First-principles data

When Ba1 O7 Sb2 Sr1 [Amm2] is calculated with r²SCAN (remark: doubtful: the cell and its end members may not have kept one structure), the energy of mixing from Sr2Sb2O7 and Ba2Sb2O7 in the Cmcm structure is 6.174 meV/atom.